Calculated properties

Task: estimate the r²SCAN on HSE06 geometries result for Ni on Hf's site in HfSiO4 (I41/amd) (charge -1, spin 3/2, about Cs symmetry, nucleus: Ni with 6 O at 1.99 to 2.13 Å, part of the defect and with the most spin) (remark: transition-metal guests' couplings missed their lab check; much of the isotropic part may be the PAW potential's error; the orbital term is left out, and may be large).
Answer: A_iso(⁶¹Ni) 61.1 MHz

Task: estimate the hybrid DFT (HSE06) result for a nickel atom occupying a tin lattice site in rutile tin dioxide (charge -1, spin 3/2, about D2h symmetry, nucleus: Ni with 6 O at 2.00 to 2.03 Å, part of the defect and with the most spin) (remark: transition-metal guests' couplings missed their lab check; the ground state is unsure; much of the isotropic part may be the PAW potential's error; the orbital term is left out, and may be large).
Answer: A_iso(⁶¹Ni) 72.9 MHz